| formula | symmetry | case | method | remark | result |
|---|---|---|---|---|---|
| gaseous RhS2 | - | name: rhodium disulfide | binary-encounter-Bethe (BEB) theory on G0W0 levels//ωB97X-D3(BJ) | not checked against measurements; a ground state's spin is unsure; a species has a lower, rearranged form | total electron-impact ionization cross section at 70 eV 14.0 Å²; total electron-impact ionization cross section at 100 eV 13.3 Å²; total electron-impact ionization cross section at 200 eV 10.4 Å²; total electron-impact ionization cross section at 500 eV 6.02 Å²; total electron-impact ionization cross section at 1000 eV 3.63 Å² |
| non-crystalline In-Ga oxide of metal composition In:Ga = 1:5 | - | O atom (neighbours Ga at 1.89 Å (which has 4 O), Ga at 1.95 Å (5 O), Ga at 2.13 Å (5 O), In at 2.64 Å (6 O); 1.8 Å from the defect) at an O vacancy (charge +2; the missing O was bonded to 3 Ga; nearest metals Ga at 1.9 Å, Ga at 1.9 Å, Ga at 2.0 Å, Ga at 3.5 Å and Ga at 3.6 Å) | r²SCAN ΔSCF | not checked against measurements; a learned potential made the glass; without the cell's charged background, about 0.2 eV higher per unit of positive charge | core-level O 1s binding-energy shift (relative to its element's mean in the defect-free film) 0.37 eV |
| non-crystalline In-Zn oxide of metal composition In:Zn = 1:1 | - | O atom (bonded to 2 In and 1 Zn at 1.93 to 2.19 Å), defect-free, melt-quenched sample 6 | r²SCAN with semicore states | such values missed their lab check; a learned potential made the glass | quadrupole coupling C_Q of ¹⁷O 5.09 MHz |
| bare Si(100) in the p(2×2) buckled-dimer reconstruction | - | C atom (bonded to 3 H and N; one of 8 alike) of intact adsorbed Zr(NMe2)4, adsorbed at an areal density of 0.85/nm² | r²SCAN ΔSCF on r²SCAN+rVV10 geometries | not checked against measurements | core-level C 1s binding-energy shift (relative to C bonded to 3 H and N in gaseous Zr(NMe2)4, a mean over 8 such atoms) 0.08 eV; initial-state part of the C 1s shift (relative to C bonded to 3 H and N in gaseous Zr(NMe2)4, a mean over 8 such atoms) 1.46 eV; final-state (screening) part of the C 1s shift (relative to C bonded to 3 H and N in gaseous Zr(NMe2)4, a mean over 8 such atoms) -1.38 eV |
| amorphous phase of In-Ga-Zn-O with 2:1:2 cation stoichiometry | - | O atom (neighbours Ga at 1.93 Å (which has 5 O), Zn at 2.00 Å (4 O), In at 2.10 Å (5 O)), melt-quench model no. 7, without defects, 1 eV smearing, energy calibration from the experimental ZnO peak position | r²SCAN with half a core hole | such values missed their lab check; a learned potential made the glass | onset of the O K-edge absorption (where the cross-section reaches 0.25 Mb) 531.44 eV; centroid of the O K-edge absorption (over 528 to 548 eV) 538.82 eV; peak energy of the O K-edge absorption (1st of 3 peaks) 534.9 eV; peak energy of the O K-edge absorption (2nd of 3 peaks) 537.8 eV; peak energy of the O K-edge absorption (3rd of 3 peaks) 540.3 eV |
| beta-Ga2O3 | C2/m | vacancy on O's site, threefold (two octahedral Ga neighbors) O site, neutral | r²SCAN + T-matrix | not checked against measurements; a lower structure may have been missed; this charge state may not be the stable one | lowest resonant phonon-scattering frequency (sharp or broad, from the scattering phase shifts) 1.4 THz |
| monoclinic hafnium oxide | P2_1/c | substitutional F impurity at the O site complexed with a substitutional Lu impurity at the Hf site (F_O–Lu_Hf), charge state -1, total spin 1/2, O site with CN = 3 (avg. O–Hf 2.08 Å), point group ≈ C1 | PBEsol on HSE06 geometries | - | net spin on all the F atoms 0.01 electrons; net spin on all the Hf atoms 0.63 electrons; net spin on all the Lu atoms 0.00 electrons; net spin on all the O atoms 0.36 electrons |
| cobalt disilicide (CoSi2) | Fm-3m | random substitution of silicon by aluminum, 5.8 defects per 100 lattice sites, i.e. 9% of the Si sublattice, static lattice, directionally averaged | PBEsol + Kubo-Greenwood | the extrapolation to zero broadening is over 20% unsure | residual resistivity 8.0 μΩ cm; residual resistivity per defect concentration 1.4 μΩ cm per % of sites |